ωB97M-V//r²SCAN+rVV10 gives HfCl₄ on amorphous SiO₂ with 4.1 Si-CH₃ groups/nm² (0.69 intact molecules per nm²) (remark: not checked against measurements; one small patch, and a learned potential made the glass; at best metastable, as a reacted form is lower in r2SCAN+rVV10) an energy of adsorption, negative when adsorption is favorable of -1.07 eV.